DFT results

(NHXeSF5)(AsF6) (space group P-1) by r2SCAN+rVV10 → formation energy per atom -1.59 eV per atom
Ca3Al2Ge4 (space group C2/m) by r²SCAN → single-crystal elastic constant C46 1.3 GPa